Calculated properties

Q: What does PET-MAD-S 1.6 (machine-learned potential) give for Ra2SrPtO6 (Fm-3m) (remark: without LO-TO splitting)?
A: The highest Γ-point phonon frequency is 717 1/cm.

Q: What does PBEsol give for a (10-11)-oriented surface of Fe₇Ta₆ (R-3m, No. 166) (12.3 Å slab)?
A: The surface energy γ is 3.4 J/m2.

Q: What does r2SCAN give for a neutral zirconium antisite on the cobalt site (site 1 of 5) in Co₃Si₂Zr (C2/m, No. 12) (pure-element reservoirs, 36-atom supercell)?
A: The formation energy E_f is 2.1 eV.

Task: estimate the r2SCAN result for a substitutional copper impurity at the rhodium site (site 1 of 2) in NbRh (Pmma, No. 51) (1 of 12 replaced).
Answer: substitution energy 1.1 eV

Task: estimate the r²SCAN+D3(BJ)-ATM result for the neutral hydrogen interstitial in Cs₂P₂Ti (Ibam, No. 72) (pure-element reservoirs, 30-atom supercell).
Answer: formation energy E_f 0.5 eV

Task: estimate the PBEsol+SOC result for a (10-10)-oriented surface of Ba₂Ni₂Rh (R-3m, No. 166) (3.7 Å slab) (remark: doubtful: a label or description may not fit the structure that was computed).
Answer: work function 2.1 eV

Q: What does HSE06 give for a neutral Ir vacancy in CaRuIrSi2 (I-4m2) (25-atom cell, from the pure elements) (remark: doubtful: it includes the strain energy of another functional's geometry)?
A: The formation energy E_f is 3.8 eV.

Task: estimate the mBEEF result for a neutral vacant magnesium site in C15b MgNi₄Y (24-atom host supercell).
Answer: mean density of states in a window of roughly ±0.4 eV centred on EF 0.806 states/eV per atom

Q: What does PBEsol give for a neutral vacant silicon site (next to 3 Ge and 1 Si) in GeSi (P-1, No. 2) (32-atom host supercell)?
A: The mean outward NN displacement Δr around the defect is -0.477 Å and the largest atomic shift in the host crystal is 1.106 Å.

Task: estimate the r2SCAN result for a neutral silicon antisite on the germanium site in GeSi₃TaW (P4mm, No. 99) (24-atom host supercell).
Answer: mean outward NN displacement Δr around the defect -0.025 Å and largest atomic shift in the host crystal 0.034 Å

Task: estimate the HSE06 result for IrPtSn₄ (P4/mmm, No. 123) (remark: doubtful).
Answer: mean density of states in a window of roughly ±0.4 eV centred on EF 0.250 states/eV per atom

Task: estimate the r²SCAN+rVV10 result for a substitutional nickel impurity at the aluminum site in Al₂Pd₅Y (Fmmm, No. 69) (1 of 8 replaced).
Answer: mean density of states in a window of roughly ±0.4 eV centred on EF 0.385 states/eV per atom

Task: estimate the mBEEF result for a substitutional selenium impurity at the sulfur site in AgPd₂S₃ (P-3m1, No. 164) (1 of 18 replaced) (remark: doubtful: it includes the strain energy of another functional's geometry).
Answer: substitution energy 0.1 eV

Q: What does r2SCAN give for Co2NiGa3 (P4/mmm)?
A: The a is 2.775 Å, the unit cell dimension c is 9.090 Å, the crystallographic density Dx is 9.152 g/cc, the mean nearest-neighbour (NN) spacing is 2.472 Å and the minimum atomic pair distance r_min is 2.463 Å.

Task: estimate the PET-OMat-S (machine-learned potential) result for the (11-20) surface of MgIr2Zn6 (R-3m) (7.3 Å film).
Answer: surface energy γ 1.0 J/m2

Task: estimate the PET-MAD-S 1.6 (machine-learned potential) result for a (110)-oriented surface of Cl₂HgO₂Pb₂ (C2/m, No. 12) (11.0 Å slab).
Answer: surface energy γ 0.4 J/m2

Task: estimate the r2SCAN result for a substitutional cobalt impurity at the magnesium site in beta-magnesium silicide (1 of 16 replaced) (remark: doubtful: the moment doesn't fit the electron count, so bands are partly filled on this k-mesh).
Answer: net spin magnetization integrated over the cell 2.778 μB and maximum spin magnetic moment on a single atom 1.981 μB

Q: What does PBEsol give for a neutral zirconium antisite on the tin site in AuInSnZr (Pmmm, No. 47) (32-atom host supercell)?
A: The mean density of states in a window of roughly ±0.4 eV centred on EF is 0.476 states/eV per atom.

Task: estimate the r2SCAN result for InIr₂Ti (I4/mmm, No. 139).
Answer: mean density of states in a window of roughly ±0.4 eV centred on EF 0.281 states/eV per atom

Q: What does PBEsol give for GaGeIn₂Zn₂ (P1, No. 1)?
A: The mean density of states in a window of roughly ±0.4 eV centred on EF is 0.354 states/eV per atom and the energy of mixing ΔE_mix (reference states: ZnInGa and ZnInGe, both in space group C2/m) is -2.392 meV/atom.

Q: What does PBEsol give for the (100) surface of BaAuBiSe3 (P21/m) (8.4 Å film)?
A: The work function is 4.5 eV.

Q: What does optB88-vdW give for the (11-20) surface of TiVN (P3m1) (8.7 Å film)?
A: The theoretical band gap Eg is 0.0 eV.

Task: estimate the r2SCAN result for Al₃Fe₅ (Im-3m, No. 229).
Answer: mean density of states in a window of roughly ±0.4 eV centred on EF 0.792 states/eV per atom, spin polarisation in the vicinity of the Fermi level -54.39 % and maximum spin magnetic moment on a single atom 2.712 μB

Q: What does LDA give for the (11-20) surface of Y2RhZn6 (P-3m1) (11.1 Å film) (remark: doubtful: it includes the strain energy of another functional's geometry)?
A: The surface energy γ is 1.8 J/m2.